{"formula": "reaction AlH2(Me-amd)* → AlH2* + Me-amd* on Al-terminated Ni2Al3(10-11)", "case": "Me-amd: N,N'-dimethylacetamidinate", "xc": "RPBE//rev-vdW-DF2", "remark": "this method puts whole depositions too far uphill", "surface reaction energy ΔE, each adsorbate in its own cell [eV]": -0.48}
{"formula": "CH3OH(ads) → CH3(ads) + OH(ads) on mixed-terminated (Al/Ru) RuAl(110)", "xc": "RPBE//rev-vdW-DF2", "remark": "not checked against measurements", "surface reaction energy ΔE, each adsorbate in its own cell [eV]": -0.62}
{"formula": "InF3(01-12)", "case": "ligand transfer F* + Zn(CH3)2 → CH3* + ZnF(CH3), which hands CH3 to a top In atom (originally bonded to 6 F), 1.17 nm² cell", "xc": "r2SCAN+rVV10", "remark": "not checked against measurements; the product has a lower form", "ΔE (separated reactants → separated products) [eV]": 0.96, "ΔE_des of the gaseous product [eV]": 2.35}
{"formula": "reaction Ti(CH3)(NH2)Cp2* → Ti(CH3)Cp2* + NH2* on N/Ti-terminated TiN(100)", "xc": "r2SCAN+rVV10//rev-vdW-DF2", "remark": "this method puts whole depositions too far uphill", "surface reaction energy ΔE, each adsorbate in its own cell [eV]": -0.11}
{"formula": "CH4* dissociation into CH3* and H* on Si-terminated NbSi2(10-12) with 3.9 preadsorbed Cl atoms per nm²", "case": "supercell area of 1.53 nm²", "xc": "optB88-vdW//rev-vdW-DF2", "remark": "not checked against measurements", "surface reaction energy ΔE, each adsorbate in its own cell [eV]": -0.14}
{"formula": "surface reaction N2H4(ads) → 2 NH2(ads) on Mo(321) with C6H6 preadsorbed at a coverage of 1.2 nm⁻²", "case": "supercell area of 1.67 nm²", "xc": "optB88-vdW//rev-vdW-DF2", "remark": "not checked against measurements", "surface reaction energy ΔE, each adsorbate in its own cell [eV]": -3.59}
{"formula": "SnF4 surface with (001) orientation", "case": "ligand transfer F* + Sn(acac)2 → acac* + SnF(acac), which hands acac to a top Sn atom (originally bonded to 6 F), 1.65 nm² supercell", "xc": "r2SCAN+rVV10", "remark": "not checked against measurements", "ΔE (separated reactants → separated products) [eV]": -0.83, "reaction energy to the adsorbed products, referenced to the separated reactants, excluding desorption [eV]": -1.76, "ΔE_des of the gaseous product [eV]": 0.93}
{"formula": "CH2C(CH2)N* → CH2CN* + CH2* on Al-terminated NiAl(100)", "xc": "optB88-vdW//rev-vdW-DF2", "remark": "not checked against measurements", "surface reaction energy ΔE, each adsorbate in its own cell [eV]": 0.51}
{"formula": "amorphous Zr2Al2O7", "case": "reaction Al-O + H2 → Al-H + H-O of one molecule with one Al-O bond, mean over 3 typical bonds", "xc": "rev-vdW-DF2 on r2SCAN+rVV10 geometries", "remark": "the same calculation in r2SCAN+rVV10 missed its lab check on reaction energies; a learned potential made the glass; the search is unsure in glasses with a metal; many such bonds gave no path; at some sites the attacked bond doesn't fully break", "net reaction energy E_rxn (reference: molecule in vacuum and empty glass matrix, negative values favorable) [eV]": 1.39}
{"formula": "hydroxylated α-Al2O3(0001), with 15.3 bridging OH per nm²", "case": "reaction O-AlMe(OiPr)* + H2O → O-Al(OH)(OiPr)* + CH4 (co-reactant's ligand exchange; following O-H* + AlMe2(OiPr) → O-AlMe(OiPr)* + CH4; the grafted Al is bonded to one O and one OH of the surface), 1.37 nm² cell", "xc": "HSE06-D3(BJ)//r2SCAN+rVV10", "remark": "not checked against measurements", "overall reaction energy at the best site found, separated reactants to separated products [eV]": -1.63}
{"formula": "OH-covered wurtzite ZnO(0001) with 5.6 bridging OH groups per nm²", "case": "reaction O-H* + InCp → O-In* + CpH (first ligand exchange), 1.08 nm² supercell", "xc": "r2SCAN+rVV10", "remark": "not checked against measurements; the polar slab has an unscreened field", "energy of the separated products relative to the separated reactants [eV]": 0.03, "reaction energy to the adsorbed product state, referenced to the separated reactants, before desorption [eV]": -0.49, "energy of desorption of the gaseous product [eV]": 0.52}
{"formula": "the reaction SiH3N(C(CH3)(NCH3))(CH3)* → SiH2N(C(CH3)(NCH3))(CH3)* + H* on Sc/Si-terminated ScSi(010) (axes c < a < b)", "xc": "RPBE//rev-vdW-DF2", "remark": "not checked against measurements", "surface reaction energy ΔE, each adsorbate in its own cell [eV]": -0.25}
{"formula": "elementary step [CH3][N]1[Si]2[N]([CH3])[C]12[CH3]* → cyclo[C(CH3)N(CH3)SiN(CH3)]* on the Ni(111) surface", "xc": "RPBE//rev-vdW-DF2", "remark": "not checked against measurements", "surface reaction energy ΔE, each adsorbate in its own cell [eV]": 1.40}
{"formula": "surface reaction CF4_ads → CF3_ads + F_ads on single-crystal Ir(100)", "xc": "r2SCAN+rVV10//rev-vdW-DF2", "remark": "not checked against measurements", "surface reaction energy ΔE, each adsorbate in its own cell [eV]": -0.61}
{"formula": "clean Si(001)-(2×1) under +3.0% biaxial strain", "case": "reaction In (adatom) + Si (top layer) → In (top layer) + Si (adatom) (an adatom's exchange into the top layer), 2.51 nm² supercell", "xc": "HSE06-D3(BJ)//r2SCAN+rVV10", "remark": "not checked against measurements; a bare dimer is flat rather than buckled in some state; its electronic state is in doubt; on this stretched face a flat dimer may be lower", "reaction energy (negative = exothermic) [eV]": 0.81, "reaction energy into the product at the optimal site identified [eV]": 0.56}
{"formula": "the reaction Al(N(CH3)2)(CH3)* → Al(CH3)* + N(CH3)2* on Al-terminated D023-ZrAl3(110)", "xc": "rev-vdW-DF2", "remark": "this method puts whole depositions too far uphill", "surface reaction energy ΔE, each adsorbate in its own cell [eV]": -0.07}